Computed values

Ca$_{2}$BeN$_{2}$ in Ibam, #72 by HSEsol -> magnetization M 0.00 μ_B/atom
NaLi3Cl4 in Pm-3m by DFT (PBE) -> magnetization M 0.00 μ_B/atom
Tl5Hf2F13 in P2/m by DFT (PBE) -> magnetization M 0.00 μ_B/atom
Al$_{2}$MoF$_{9}$ in P$\bar{3}$m1, #164 by r²SCAN+U -> magnetization M 0.00 μ_B/atom
MoRu$_{5}$H$_{2}$ in Cm, #8 by DFT (PBE) -> magnetization M 0.00 μ_B/atom
Co$_{2}$As$_{2}$O$_{7}$ in P$\bar{3}$1m, #162 by PBE+U -> magnetization M 0.00 μ_B/atom
K2TiS3 in C2/c by DFT (PBE) -> magnetization M 0.00 μ_B/atom
RbAuSe in Cmcm, #63 by hybrid DFT (HSE06) -> magnetization M 0.00 μ_B/atom
Ca$_{3}$Ga$_{4}$Al$_{5}$ in P4/mmm, #123 by DFT (r2SCAN) -> magnetization M 0.00 μ_B/atom
SrIn$_{2}$Te$_{2}$Cl$_{2}$ in P3m1, #156 by r²SCAN+rVV10 -> magnetization M 0.00 μ_B/atom
Sr$_{8}$NiSn in P$\bar{6}$m2, #187 by DFT (r2SCAN) -> magnetization M 0.00 μ_B/atom
K$_{3}$NaPt$_{2}$As$_{4}$ in Pmmn, #59 by r²SCAN+rVV10 -> magnetization M 0.00 μ_B/atom
BaPd$_{2}$B$_{2}$C in I4/mmm, #139 by DFT (r2SCAN) -> magnetization M 0.00 μ_B/atom
SrGdBi in I4/mmm, #139 by r²SCAN+rVV10 -> magnetization M 2.75 μ_B/atom
MgS$_{2}$O$_{7}$ in C2/c, #15 by DFT (PBE) -> magnetization M 0.00 μ_B/atom
SrSi$_{2}$O$_{2}$N$_{2}$ in P2$_{1}$, #4 by DFT (PBE) -> magnetization M 0.00 μ_B/atom